Computed values

1. aqueous-phase scission of the silicon–germanium bond in Si(GeH₃)₂(OH)-GeH₃ (a molecular model for SiGe) by HF, associative attack at 1 molar etchant, with 3 more water molecules included explicitly: ωB97M-V/SMD//B3LYP-D4 (remark: this method missed its lab check; in ωB97M-V/SMD it lies below a neighboring minimum, so is no barrier from that side) free energy of activation from the separated reactants to the first transition state at 25 °C (Si–F bond formation with 2 hydrogen transfers) 57.4 kJ/mol, free energy at 25 °C of the third activated complex (2 hydrogen transfers) with the separated reactants taken as zero 58.9 kJ/mol
2. breaking of the boron–oxygen bond of BF₂–OSi(OH)₃, a molecular model of borosilicate glass, by the F⁻ anion in water, associative attack at 1 molar etchant, with 3 more water molecules included explicitly: ωB97M-V/SMD//B3LYP-D4 (remark: this method missed its lab check; no saddle was found, so a constrained structure stands in for it; in ωB97M-V/SMD it lies below a neighboring minimum, so is no barrier from that side) Gibbs free energy of the first transition state (B-O bond formation) relative to the separated reactants at 25 °C 9.7 kJ/mol
3. Si-F bond breaking on halogen-etched silicon with H2O as the attacking species (Si(SiH₃)₃-F cluster, aq.), 3 additional explicit water molecules, pure water, associative mechanism: ωB97M-V/C-PCM//B3LYP-D4 (remark: this method missed its lab check; in ωB97M-V/SMD it lies below a neighboring minimum, so is no barrier from that side) free energy of activation from the separated reactants to the first transition state at 25 °C (Si–O bond formation with 2 hydrogen transfers) 83.1 kJ/mol
4. aqueous cleavage of the Ti-N bond of Ti(NH2)3-NHTi(NH2)3 (a cluster model of a nitrogen-rich nitride of Ti) by H3PO4, 3 added explicit waters, c(etchant) = 1 mol/L, via initial addition of the new group to the metal: PBE0-D3(BJ)/SMD//B3LYP-D4 (remark: this method missed its lab check; in ωB97M-V/SMD it lies below a neighboring minimum, so is no barrier from that side; includes the metal's uptake of water; the metal may hold too few waters; forms with a further bridge, which can be much lower, were left out) Gibbs free energy of the first transition state (Ti-O bond formation) relative to the separated reactants at 25 °C -375.8 kJ/mol
5. oxidative attack of aqueous HO₂⁻ on the Si–Ge bond of the SiH₂F–GeH₃ cluster model of SiGe, stepwise oxidation mechanism, 3 additional explicit waters, etchant concentration 1 mol/L: DLPNO-CCSD(T)/CBS//B3LYP-D4 plus ωB97M-V/SMD solvation (remark: this method missed its lab check; no saddle was found, so a constrained structure stands in for it; in ωB97M-V/SMD it lies below a neighboring minimum, so is no barrier from that side) Gibbs free energy of the first transition state (Si-O bond formation) relative to the separated reactants at 25 °C 16.7 kJ/mol
6. the aqueous cleavage of the Si-N bond of Si(NH2)F2-N(SiH3)2 (a cluster model of silicon nitride) by water (helped by H3PO4), 3 further explicit waters, etchant at 1 mol/L, associative path: ωB97M-V/C-PCM//B3LYP-D4 (remark: this method missed its lab check; in ωB97M-V/SMD it lies below a neighboring minimum, so is no barrier from that side) Gibbs free energy of the first transition state (Si-O bond formation) relative to the separated reactants at 25 °C 36.5 kJ/mol, ΔG(separated reactants → TS2) at 25 °C (H transfer) 11.7 kJ/mol
7. OH⁻-mediated Si–O bond scission in the SiO₂ model cluster SiF₃-OSiF₃ in water, associative attack at 1 molar etchant, with 3 more water molecules included explicitly: LC-ωPBE-D3(BJ)/SMD//B3LYP-D4 (remark: this method missed its lab check; no saddle was found, so a constrained structure stands in for it; in ωB97M-V/SMD it lies below a neighboring minimum, so is no barrier from that side) Gibbs free energy of the first transition state (Si-O bond formation) relative to the separated reactants at 25 °C 38.2 kJ/mol
8. aqueous cleavage of the Sn-O bond of Sn(CH3)(OH)2-OSn(OH)2CH3 (a cluster model of a tin-oxo resist) by acetic acid, 3 added explicit waters, c(etchant) = 1 mol/L, via initial addition of the new group to the metal: ωB97M-V/SMD//B3LYP-D4 (remark: this method missed its lab check; no saddle was found, so a constrained structure stands in for it; includes the metal's uptake of water; the metal may hold too few waters; forms with a further bridge, which can be much lower, were left out) Gibbs free energy of the first transition state (Sn-O bond formation) relative to the separated reactants at 25 °C 4.1 kJ/mol, Gibbs energy of the second transition state relative to the separated reactants (Sn-O forms and Sn-O breaks, 25 °C) -7.3 kJ/mol
9. Si-O hydrolysis step in acidic wet etching of SiO₂ (modeled by the Si(OSiH₃)₃-OH cluster) with aqueous H₃O⁺, associative attack at 1 molar etchant, with 3 more water molecules included explicitly: ωB97M-V/SMD//B3LYP-D4 (remark: this method missed its lab check; in ωB97M-V/SMD it lies below a neighboring minimum, so is no barrier from that side; probably too high, as the hydronium must stay beside the bond) Gibbs free energy of the first transition state (Si-O bond formation) relative to the separated reactants at 25 °C 72.7 kJ/mol
10. the aqueous cleavage of the Hf-O bond of Hf(OH)3-OAl(OH)2(H2O) (a cluster model of doped or mixed HfO2) by H3PO4, 3 further explicit waters, etchant at 1 mol/L, a path on which the metal first binds the new group: r²SCAN-D4/SMD//B3LYP-D4 (remark: this method missed its lab check; no saddle was found, so a constrained structure stands in for it; in ωB97M-V/SMD it lies below a neighboring minimum, so is no barrier from that side; includes the metal's uptake of water; the metal may hold too few waters; forms with a further bridge, which can be much lower, were left out) Gibbs free energy of the first transition state (Hf-O bond formation) relative to the separated reactants at 25 °C -48.5 kJ/mol
11. water-induced Si–Ge bond scission in aqueous Si(GeH₃)₂(OH)-GeH₃ (a molecular model of SiGe), 3 additional explicit water molecules, pure water, associative mechanism: LC-ωPBE-D3(BJ)/SMD//B3LYP-D4 (remark: this method missed its lab check; in ωB97M-V/SMD it lies below a neighboring minimum, so is no barrier from that side) relative Gibbs energy of TS1 (Si-O bond forming and H transfer, 25 °C, separated reactants taken as zero) 87.6 kJ/mol, G_rel of the 4th TS (H transfer, 25 °C, zero at separated reactants) 77.6 kJ/mol
12. Si–Ge bond cleavage in SiF₃-GeH₃ (a cluster model of SiGe) by F⁻ in aqueous solution, associative attack at 1 molar etchant, with 3 more water molecules included explicitly: ωB97M-V/C-PCM//B3LYP-D4 (remark: this method missed its lab check; no saddle was found, so a constrained structure stands in for it; in ωB97M-V/SMD it lies below a neighboring minimum, so is no barrier from that side) Gibbs free energy of the first transition state (Si-F bond formation) relative to the separated reactants at 25 °C 35.4 kJ/mol
13. reaction of HF(aq) with the low-k SiOCH model cluster Si(CH₃)₃-OSiH₃ that cleaves the Si–O bond, associative attack at 1 molar etchant, with 3 more water molecules included explicitly: PBE0-D3(BJ)/SMD//B3LYP-D4 (remark: this method missed its lab check; in ωB97M-V/SMD it lies below a neighboring minimum, so is no barrier from that side) free energy of activation from the separated reactants to the first transition state at 25 °C (Si–F bond formation with 2 hydrogen transfers) 110.9 kJ/mol, ΔG(TS2, Si–O cleavage + 2 H transfers) vs. separated reactants at 25 °C 107.9 kJ/mol
14. the aqueous cleavage of the Si-N bond of SiF3-N(SiH3)2 (a cluster model of silicon nitride) by HF2⁻ with NH4⁺, 3 further explicit waters, etchant at 1 mol/L, its parts already together, associative path: ωB97M-V/C-PCM//B3LYP-D4 (remark: this method missed its lab check; in ωB97M-V/SMD it lies below a neighboring minimum, so is no barrier from that side) Gibbs free energy of the first transition state (Si-F bond formation) relative to the separated reactants at 25 °C 35.2 kJ/mol
15. aqueous cleavage of the Si-O bond of SiF2-O in the ring SiF2O(SiH2O) (a cluster model of strained SiO2) by acid hydrolysis with H3O⁺, associative attack at 1 molar etchant, with 3 more water molecules included explicitly: PBE0-D3(BJ)/SMD//B3LYP-D4 (remark: this method missed its lab check; no saddle was found, so a constrained structure stands in for it; probably too high, as the hydronium must stay beside the bond) Gibbs free energy of the first transition state (Si-O bond formation) relative to the separated reactants at 25 °C 34.6 kJ/mol
16. aqueous cleavage of the Ge-O bond of GeH2(GeH3)-OH (a cluster model of germanium) by HF with H3O⁺, associative route in 1 M pre-associated etchant with 3 extra explicit solvent waters: r²SCAN-D4/SMD//B3LYP-D4 (remark: this method missed its lab check; in ωB97M-V/SMD it lies below a neighboring minimum, so is no barrier from that side) relative Gibbs energy of TS1 (Ge-F bond forming and H transfer, 25 °C, separated reactants taken as zero) 15.7 kJ/mol
17. Si-F bond breaking on halogen-etched silicon with H2O as the attacking species (SiH₂(SiH₃)-F cluster, aq.), 3 additional explicit water molecules, pure water, associative mechanism: DLPNO-CCSD(T)/CBS//B3LYP-D4 plus ωB97M-V/SMD solvation (remark: this method missed its lab check; no saddle was found, so a constrained structure stands in for it) Gibbs free energy of the first transition state (Si-O bond formation) relative to the separated reactants at 25 °C 24.6 kJ/mol
18. OH⁻-mediated Si–Sn bond scission in the SiGeSn model cluster SiF₃-SnH₃ in water, associative attack at 1 molar etchant, with 3 more water molecules included explicitly: r²SCAN-D4/SMD//B3LYP-D4 (remark: this method missed its lab check; no saddle was found, so a constrained structure stands in for it; in ωB97M-V/SMD it lies below a neighboring minimum, so is no barrier from that side) relative Gibbs energy of TS1 (Si-O bond forming and H transfer, 25 °C, separated reactants taken as zero) 31.5 kJ/mol
19. Ge–H bond scission by OH⁻(aq) in the SiGe model cluster GeH₂(SiH₃)–H, 1 M etchant, +3 explicit H2O, direct reaction, no adduct formed: ωB97M-V/SMD//B3LYP-D4 (remark: this method missed its lab check; no saddle was found, so a constrained structure stands in for it) Gibbs free energy of the first transition state (Ge-O bond formation and Ge-H bond cleavage) relative to the separated reactants at 25 °C 119.4 kJ/mol
20. aqueous oxidation of the Si-Si bond of Si(OSiH3)3-SiH3 (a cluster model of silicon under its native oxide) by peracetic acid, stepwise oxidation mechanism, 3 additional explicit waters, etchant concentration 1 mol/L: ωB97M-V/C-PCM//B3LYP-D4 (remark: this method missed its lab check; in ωB97M-V/SMD it lies below a neighboring minimum, so is no barrier from that side) relative Gibbs energy of TS1 (Si-O bond forming and H transfer, 25 °C, separated reactants taken as zero) 82.9 kJ/mol
21. aqueous-phase oxidation by the HO₂⁻ anion of the Si-Si bond in SiHF-Si on a silicon (100) surface modeled by an edge of a ten-atom silicon cage with H termination, stepwise oxidation mechanism, 3 additional explicit waters, etchant concentration 1 mol/L: r²SCAN-D4/SMD//B3LYP-D4 (remark: this method missed its lab check; no saddle was found, so a constrained structure stands in for it) Gibbs free energy of the first transition state (Si-O bond formation) relative to the separated reactants at 25 °C 22.0 kJ/mol
22. Ge-Ge bond cleavage in Ge(GeH₃)F₂-GeH₃ (a cluster model of germanium) by HF₂⁻ in aqueous solution, associative attack at 1 molar etchant, with 3 more water molecules included explicitly: r²SCAN-D4/SMD//B3LYP-D4 (remark: this method missed its lab check; no saddle was found, so a constrained structure stands in for it) relative Gibbs energy of TS1 (Ge-F bond forming and H transfer, 25 °C, separated reactants taken as zero) 36.0 kJ/mol
23. aqueous cleavage of the Ga-N bond of Ga(OH)2(H2O)-NHGa(OH)2(H2O) (a cluster model of GaN) by oxalic acid, 3 added explicit waters, c(etchant) = 1 mol/L, via initial addition of the new group to the metal: ωB97M-V/C-PCM//B3LYP-D4 (remark: this method missed its lab check; in ωB97M-V/SMD it lies below a neighboring minimum, so is no barrier from that side; the vibrations don't confirm a saddle; includes the metal's uptake of water; the metal may hold too few waters; forms with a further bridge, which can be much lower, were left out) Gibbs free energy of the first transition state (Ga-O bond formation) relative to the separated reactants at 25 °C 4.0 kJ/mol
24. the aqueous oxidation of the Si-Si bond of SiF2-Si on an edge of a ten-atom cage cut from silicon and capped with H, as on a (100) face (a cluster model of silicon) by H2O2, 3 further explicit waters, etchant at 1 mol/L, multistep oxidation: r²SCAN-D4/SMD//B3LYP-D4 (remark: this method missed its lab check; in ωB97M-V/SMD it lies below a neighboring minimum, so is no barrier from that side) relative Gibbs energy of TS1 (Si-O bond forming and H transfer, 25 °C, separated reactants taken as zero) 27.6 kJ/mol
25. oxidation of the Si–H bond in the silicon cluster model SiH(SiH₃)₂–H by aqueous H₂O₂, stepwise oxidation mechanism, 3 additional explicit waters, etchant concentration 1 mol/L: LC-ωPBE-D3(BJ)/SMD//B3LYP-D4 (remark: this method missed its lab check; in ωB97M-V/SMD it lies below a neighboring minimum, so is no barrier from that side) free energy of activation from the separated reactants to the first transition state at 25 °C (Si–O bond formation with 2 hydrogen transfers) 111.3 kJ/mol
26. silicon nitride wet-etch step in which aqueous HF with H₃PO₄ breaks the Si-N bond of the model cluster Si(NH₂)₂(OH)-NHSiH₃, associative route in 1 M pre-associated etchant with 3 extra explicit solvent waters: ωB97M-V/C-PCM//B3LYP-D4 (remark: this method missed its lab check; the vibrations don't confirm a saddle) Gibbs free energy of the first transition state (Si-F bond formation) relative to the separated reactants at 25 °C 34.5 kJ/mol
27. the aqueous cleavage of the Si-H bond of SiH(GeH3)F-H (a cluster model of SiGe) by OH⁻, 3 further explicit waters, etchant at 1 mol/L, associative path: r²SCAN-D4/SMD//B3LYP-D4 (remark: this method missed its lab check; no saddle was found, so a constrained structure stands in for it; in ωB97M-V/SMD it lies below a neighboring minimum, so is no barrier from that side) relative Gibbs energy of TS1 (Si-O bond forming and H transfer, 25 °C, separated reactants taken as zero) 30.0 kJ/mol
28. hydrolysis of the Ge–O bond of GeF₃-OSiH₃ (a cluster model of SiGe oxide) in aqueous solution, 3 additional explicit water molecules, pure water, associative mechanism: ωB97M-V/SMD//B3LYP-D4 (remark: this method missed its lab check; no saddle was found, so a constrained structure stands in for it) Gibbs free energy of the first transition state (Ge-O bond formation) relative to the separated reactants at 25 °C 25.0 kJ/mol
29. HF₂⁻-mediated Ge–Si bond scission in the SiGe model cluster GeH(GeH₃)₂-SiH₃ in water, 1 M etchant, +3 explicit H2O, direct reaction, no adduct formed: ωB97M-V/SMD//B3LYP-D4 (remark: this method missed its lab check; no saddle was found, so a constrained structure stands in for it) Gibbs free energy of the first transition state (Ge-F bond formation and Ge-Si bond cleavage) relative to the separated reactants at 25 °C 175.5 kJ/mol
30. silicon–oxygen bond hydrolysis by H2O(l) in hydrogen silsesquioxane modeled as the SiH(OH)₂–OSiH₃ cluster, 3 additional explicit water molecules, pure water, associative mechanism: DLPNO-CCSD(T)/CBS//B3LYP-D4 plus ωB97M-V/SMD solvation (remark: this method missed its lab check; in ωB97M-V/SMD it lies below a neighboring minimum, so is no barrier from that side) free energy of activation from the separated reactants to the first transition state at 25 °C (Si–O bond formation with 2 hydrogen transfers) 93.9 kJ/mol, Gibbs energy of the Si–O cleavage/H-transfer transition state TS2 at 25 °C relative to the reactants at infinite separation 83.8 kJ/mol
31. the aqueous cleavage of the Si-Cl bond of SiH2(SiH3)-Cl (a cluster model of silicon after a halogen's etch) by acid hydrolysis with H3O⁺, 3 further explicit waters, etchant at 1 mol/L, associative path: r²SCAN-D4/SMD//B3LYP-D4 (remark: this method missed its lab check; no saddle was found, so a constrained structure stands in for it; probably too high, as the hydronium must stay beside the bond) Gibbs free energy of the first transition state (Si-O bond formation) relative to the separated reactants at 25 °C 54.4 kJ/mol
32. the aqueous oxidation of the Si-Si bond of SiHF-Si on an edge of a ten-atom cage cut from silicon and capped with H, as on a (100) face (a cluster model of silicon) by H2O2, 3 further explicit waters, etchant at 1 mol/L, multistep oxidation: PBE0-D3(BJ)/SMD//B3LYP-D4 (remark: this method missed its lab check; in ωB97M-V/SMD it lies below a neighboring minimum, so is no barrier from that side) relative Gibbs energy of TS1 (Si-O bond forming and H transfer, 25 °C, separated reactants taken as zero) 41.1 kJ/mol